First-principles data

[PBEsol] γ-Mg₂SiO₄, rhenium atom occupying a magnesium lattice site, sublattice concentration 1/8: substitution energy = 6.96 eV
[r2SCAN] MgLaRu₂Ge₂ (P4mm, No. 99), silver atom occupying a ruthenium lattice site, sublattice concentration 1/8: substitution energy = 1.65 eV
[rMS-RPBEl] LaYAuSi3 (Fmmm), Cd substituting for Au, 1 in 4 (remark: doubtful: it includes the strain energy of another functional's geometry): substitution energy = 1.86 eV
[PET-MAD-S 1.6 (machine-learned potential)] Au₇Ag₅ (C2/m, No. 12), indium atom occupying a silver lattice site (next to 5 Ag and 7 Au), sublattice concentration 1/15: substitution energy = -0.27 eV
[PET-OMat-S+D3(BJ) (machine-learned potential)] Cd₄HgZn₃Se₈ (P3m1, No. 156), arsenic atom occupying a selenium lattice site (site 4 of 8), sublattice concentration 1/24: substitution energy = 1.87 eV
[TM] cristobalite-type GeO₂ (P4₁2₁2, No. 92), tin atom occupying a germanium lattice site, sublattice concentration 1/8 (remark: doubtful: it includes the strain energy of another functional's geometry): substitution energy = 0.83 eV
[LDA] SiO₂ (P2₁/c, No. 14), boron atom occupying a silicon lattice site (site 3 of 4), sublattice concentration 1/16 (remark: doubtful: it includes the strain energy of another functional's geometry): substitution energy = 3.59 eV
[HSE06] Zr₅MnSb₃ (P6₃/mcm, No. 193), niobium atom occupying a zirconium lattice site (8-fold site), sublattice concentration 1/20: substitution energy = 0.77 eV
[MACE-MPA-0 (machine-learned potential)] ZnTa2N4 (I41/amd), Li substituting for Zn, 1 in 4: substitution energy = -0.50 eV
[SCAN+rVV10] FeSeS (P2₁/c, No. 14), chlorine atom occupying a sulfur lattice site, sublattice concentration 1/8 (remark: doubtful: it includes the strain energy of another functional's geometry): substitution energy = 1.10 eV
[PBEsol] Mg3CdO4 (Pmn21), Ga substituting for Mg (site 1 of 2), 1 in 12: substitution energy = 1.96 eV
[r2SCAN+rVV10] MoCoGa (F4̄3m, No. 216), vanadium atom occupying a molybdenum lattice site, sublattice concentration 1/8 (remark: doubtful): substitution energy = -0.19 eV
[PBEsol] CaCuO2 (P4/mmm), Nb substituting for Ca, 1 in 8 (remark: doubtful): substitution energy = 0.33 eV
[PET-MAD-S 1.6 (machine-learned potential)] Sc2WRh9 (P4/mmm), Mo substituting for W, 1 in 4: substitution energy = 0.14 eV
[r2SCAN] BaSrMnO₄ (I4mm, No. 107), yttrium atom occupying a strontium lattice site, sublattice concentration 1/4: substitution energy = -1.90 eV
[PBEsol] In4Ga2P5As (Cm), S substituting for P (site 2 of 5), 1 in 15 (remark: doubtful): substitution energy = 0.12 eV